Simulation summary

r²SCAN with spin–orbit coupling gives Tl3Bi2TiTe6 [C2/m] a Bi orbital moment for magnetization along [0.45 0 1] of -0.014 Bohr magnetons, a Ti orbital moment for magnetization along [0.45 0 1] of -0.050 Bohr magnetons, a Bi orbital moment for magnetization along [1 0 −0.12] of -0.004 Bohr magnetons and a Ti orbital moment for magnetization along [1 0 −0.12] of -0.042 Bohr magnetons.